{"formula": "a 6-atom Au cluster on bare RuO2(110)", "case": "lowest form found, unreacted with the surface", "xc": "DFT-PBEsol", "remark": "the same calculation in r2SCAN+rVV10 missed its lab check; the slab's magnetism may be an artefact", "island binding energy per atom with respect to well-separated adatoms (> 0 if bound) [eV]": 1.06, "E_(N−1) + E_1 − E_N (adsorbed clusters and isolated adatom) [eV]": 1.07, "energy per atom relative to the bulk metal [eV]": 0.79, "average energy per atom needed to remove all atoms of the cluster from the surface to vacuum as free atoms [eV]": 2.94, "fragmentation energy into adsorbed clusters of 4 and 2 atoms [eV]": 0.80, "fragmentation energy into adsorbed clusters of 3 and 3 atoms [eV]": 0.99}
{"formula": "Co_3 cluster on α-cristobalite SiO₂(101) with 4.9 single silanols per nm²", "case": "most stable configuration found, no reaction with the surface", "xc": "DFT-PBEsol", "remark": "the same calculation in r2SCAN+rVV10 missed its lab check; may include a change of the surface itself; rests on an intact structure that is metastable against reacting with the surface", "island binding energy per atom with respect to well-separated adatoms (> 0 if bound) [eV]": 1.82, "E_(N−1) + E_1 − E_N (adsorbed clusters and isolated adatom) [eV]": 2.56, "energy per atom relative to the bulk metal [eV]": 3.19, "average energy per atom needed to remove all atoms of the cluster from the surface to vacuum as free atoms [eV]": 2.63}
{"formula": "3-atom Au cluster on TiN(111) terminated by a complete F layer at the positions of the next N layer", "case": "most stable configuration found, no reaction with the surface", "xc": "DFT-PBEsol", "remark": "the same calculation in r2SCAN+rVV10 missed its lab check; the intact adatom is only metastable; rests on an intact structure that is metastable against reacting with the surface; an idealized termination", "island binding energy per atom with respect to well-separated adatoms (> 0 if bound) [eV]": 1.21, "E_(N−1) + E_1 − E_N (adsorbed clusters and isolated adatom) [eV]": 1.43}
{"formula": "Mo_5/m-ZrO₂(1̄11) (clean surface)", "case": "most stable configuration found, no reaction with the surface", "xc": "r2SCAN+rVV10", "remark": "this method missed its lab check; rests on an intact structure that is metastable against reacting with the surface", "island binding energy per atom with respect to well-separated adatoms (> 0 if bound) [eV]": 2.30, "E_(N−1) + E_1 − E_N (adsorbed clusters and isolated adatom) [eV]": 2.81}
{"formula": "3-atom Al nanocluster on a single-layer 1T-HfS₂ nanosheet", "case": "most stable configuration found, no reaction with the surface", "xc": "rev-vdW-DF2", "remark": "the same calculation in r2SCAN+rVV10 missed its lab check; a cluster fell apart in this method; the heaped form may be barely stable, or a saddle; the flat form isn't level", "island binding energy per atom with respect to well-separated adatoms (> 0 if bound) [eV]": -0.09, "energy per atom relative to the bulk metal [eV]": 0.90, "average energy per atom needed to remove all atoms of the cluster from the surface to vacuum as free atoms [eV]": 2.45}
{"formula": "cluster of 4 Rh atoms on the bare IrO₂(110) surface", "case": "most stable configuration found, no reaction with the surface", "xc": "r2SCAN+rVV10", "remark": "this method missed its lab check; may include a change of the surface itself; the thin slab distorts", "island binding energy per atom with respect to well-separated adatoms (> 0 if bound) [eV]": 0.76, "E_(N−1) + E_1 − E_N (adsorbed clusters and isolated adatom) [eV]": 1.48, "energy per atom relative to the bulk metal [eV]": 1.07, "average energy per atom needed to remove all atoms of the cluster from the surface to vacuum as free atoms [eV]": 4.72, "fragmentation energy into adsorbed clusters of 2 and 2 atoms [eV]": 1.04}
{"formula": "Bi_6 cluster adsorbed on Ir(111)", "case": "most stable configuration found, no reaction with the surface", "xc": "r2SCAN+rVV10", "remark": "this method missed its lab check; a much lower form may have been missed; a larger cell may hold a lower, longer shape", "island binding energy per atom with respect to well-separated adatoms (> 0 if bound) [eV]": -0.24, "E_(N−1) + E_1 − E_N (adsorbed clusters and isolated adatom) [eV]": -0.57, "average energy per atom needed to remove all atoms of the cluster from the surface to vacuum as free atoms [eV]": 4.15, "fragmentation energy into adsorbed clusters of 4 and 2 atoms [eV]": -0.76, "fragmentation energy into adsorbed clusters of 3 and 3 atoms [eV]": -0.84}
{"formula": "5-atom Pd nanocluster on a single-layer 1T-SnS₂ nanosheet", "case": "most stable configuration found, no reaction with the surface", "xc": "r2SCAN+rVV10", "remark": "this method missed its lab check; rests on an intact structure that is metastable against reacting with the surface; the flat form isn't level", "island binding energy per atom with respect to well-separated adatoms (> 0 if bound) [eV]": -0.24, "E_(N−1) + E_1 − E_N (adsorbed clusters and isolated adatom) [eV]": -0.12, "average energy per atom needed to remove all atoms of the cluster from the surface to vacuum as free atoms [eV]": 3.35, "fragmentation energy into adsorbed clusters of 3 and 2 atoms [eV]": 0.33}